Calculated properties

We ran LAK on r²SCAN geometries on an O atom (bonded to 2 Ga and 2 Zn; 3.22 Å from the defect) at an O vacancy (charge +2; the missing O was bonded to 2 In, 1 Ga and 1 Zn; nearest metals In at 2.3 Å, Zn at 2.4 Å, In at 2.4 Å, Ga at 2.7 Å and Zn at 3.2 Å) in amorphous InGaZnO₄ cooled from the melt at 3 K/ps (remark: such values missed their lab check; a learned potential made the glass) and found that its C_Q(¹⁷O) is 1.86 MHz.